First-principles data

tetragonal AlGa$_{2}$Sb$_{3}$ [I-4m2], neutral aluminum vacancy (V$_{Al}$), 30-atom supercell at -1% (001) epitaxial strain | DFT-PBEsol | mean radial shift ⟨Δr⟩ of the defect's first neighbours (negative if inward) -0.375 Å | max. displacement of host atoms 0.386 Å
BSb [F-43m] | MACE-MPA-0 (machine-learned potential) | atomic volume 18.6 Å³ per atom